Simulation summary

1. Au2HgSiTe4 in I-42m: r2SCAN meta-GGA (remark: without LO-TO splitting) highest phonon wavenumber at q = 0 (without LO–TO splitting) 326 cm^-1